{"formula": "amorphous In-Ga-Zn oxide (In:Ga:Zn = 1:2:1)", "case": "O atom (bonded to 1 In, 1 Ga and 2 Zn at 1.88 to 2.32 Å) (the higher in coupling of 2 such), defect-free, quenched sample 5", "xc": "HSE06 on r2SCAN geometries", "remark": "such values missed their lab check; a learned potential made the glass", "quadrupole coupling C_Q of ¹⁷O [MHz]": -2.19}
{"formula": "a-InGaZnO₄ cooled at a rate of 270 × 10¹² K/s", "case": "Ga atom (bonded to 5 O; to 4 O without the defect; 3.47 Å from the defect) at interstitial H (charge +1; as a hydroxyl; nearest metals Ga at 2.4 Å, Zn at 2.5 Å, Ga at 3.2 Å, Ga at 3.3 Å and In at 3.4 Å)", "xc": "LAK on r2SCAN geometries", "remark": "such values missed their lab check; a learned potential made the glass", "quadrupole coupling C_Q of ⁷¹Ga [MHz]": -6.2}
{"formula": "amorphous 1:3:6 indium-gallium-zinc oxide", "case": "metal with a share of the trapped electrons at interstitial H (charge -1; with two electrons trapped on metals)", "xc": "LAK ΔSCF on r2SCAN geometries", "remark": "not checked against measurements; a learned potential made the glass; without the cell's charged background, about 0.2 eV higher per unit of positive charge; some sites may ionize in a larger cell; most sites include a lasting rearrangement of the glass; most sites are probably less stable than at charge +1", "core-level In 3d binding-energy shift (relative to its element's mean in the defect-free film, mean over 17 sites where that is In) [eV]": -0.42, "core-level In 3d binding-energy shift (relative to its element's mean in the defect-free film, lowest of 17 sites where that is In) [eV]": -0.99, "core-level In 3d binding-energy shift (relative to its element's mean in the defect-free film, highest of 17 sites where that is In) [eV]": -0.06, "core-level In 3d binding-energy shift (relative to its element's mean in the defect-free film, mean over the 6 sites where it's bonded to 3 O) [eV]": -0.23, "core-level In 3d binding-energy shift (relative to its element's mean in the defect-free film, mean over the 10 sites where it's bonded to 4 O) [eV]": -0.53, "core-level Zn 2p binding-energy shift (relative to its element's mean in the defect-free film, mean over 29 sites where that is Zn) [eV]": -0.15}
{"formula": "amorphous In-Ga oxide (In:Ga = 1:1)", "case": "O atom (bonded to 2 In and 1 Ga; 1.26 Å from the defect) at interstitial H (charge +1; as a hydroxyl; nearest metals Ga at 2.4 Å, Ga at 2.5 Å, In at 2.6 Å, In at 2.6 Å and In at 2.7 Å)", "xc": "r²SCAN", "remark": "such values missed their lab check; a learned potential made the glass", "quadrupole coupling C_Q of ¹⁷O [MHz]": 1.97, "field-gradient asymmetry η": 0.28}